formula & symmetry & system & functional & electron effective mass [m_e] \\
\hline
BaSrAu₂S₂F₂ & P4mm, No. 99 & - & GGA-PBEsol & 0.27 \\
B₇NP₆ & I4̄m2, No. 119 & +3% biaxial strain in the (001) plane & GGA-PBEsol & 0.32 \\